Calculated properties

- Mg2Cu2GeSi (P4mm): DFT-r2SCAN formation energy -0.18 eV/atom
- cubic cesium molybdate (Fd-3m): DFT-r2SCAN formation energy -2.20 eV/atom; vs lab value: Cs2MoO4 (rhombic, Pnma): formation enthalpy = -1514.6 kJ/mol (298 K)
- monoclinic AlNaO4Si (P2_1/c): r²SCAN+rVV10 formation energy -2.95 eV/atom; vs lab value: Na2Al2Si2O8 (phase not stated): formation enthalpy = -1006.2 kcal/mol (298 K, crystalline, not glass)
- Sr2CaH6 (P-3m1): r²SCAN+rVV10 formation energy -0.64 eV/atom
- monoclinic KP2S6Sb (P2_1): r²SCAN+rVV10 formation energy -0.58 eV/atom
- trigonal O7Sb2Si2 (P-3m1): r²SCAN+rVV10 formation energy -2.19 eV/atom
- rhombohedral Cu4NaP2 (R-3m): r²SCAN+rVV10 formation energy -0.23 eV/atom
- BaICl (P4/nmm): DFT-r2SCAN formation energy -2.56 eV/atom
- cubic ClF3Sn2 (P2_13): r²SCAN+rVV10 formation energy -2.17 eV/atom
- CsCl-type CdSr: DFT-r2SCAN formation energy -0.34 eV/atom
- Ni2Cr2S5 (C2/m): DFT-r2SCAN formation energy -0.74 eV/atom
- orthorhombic Ca2HgNi (Cmcm): DFT-r2SCAN formation energy -0.29 eV/atom
- hexagonal AlLa3MnS7 (P6_3): DFT-r2SCAN formation energy -2.07 eV/atom
- Mg3CAs (Pm-3m): DFT-PBE formation energy -0.06 eV/atom
- L12 Pt3Pb (Pm-3m): r²SCANh formation energy -0.19 eV/atom
- CaAlSiH (P-3m1): r²SCAN+D3 formation energy -0.47 eV/atom
- hexagonal Hg5Y3 (P-62m): r²SCAN+rVV10 formation energy -0.51 eV/atom
- TaMoH3 (P4/nmm): DFT-r2SCAN formation energy -0.03 eV/atom
- tetragonal AuInO2 (I-42d): DFT-PBEsol formation energy -0.54 eV/atom
- cristobalite-type boron phosphate (I-4): DFT-r2SCAN formation energy -2.47 eV/atom
- rhombohedral Ba2IZn3 (R-3m): r²SCAN+rVV10 formation energy -0.66 eV/atom
- Cs2SnGeBr6 (R3m): r²SCAN+rVV10 formation energy -1.29 eV/atom
- orthorhombic BeGePt (C222_1): DFT-r2SCAN formation energy -0.36 eV/atom
- monoclinic indium (C2/m): r²SCAN+rVV10 formation energy 0.00 eV/atom